Calculated properties

DFT (r2SCAN) predicts that oxygen vacancy with 2 incorporated hydrogen atoms near the interface of amorphous Al2O3 on amorphous SiO2 (2.6 Å into the amorphous Al2O3 from interface 1) (remark: one site in one model; a metastable level in HSE06; the passivant doesn't stay bonded at the defect; the same calculation in HSE06 missed its lab check) has an E_t − E_v (+1/0), a-Al2O3 of 0.96 eV.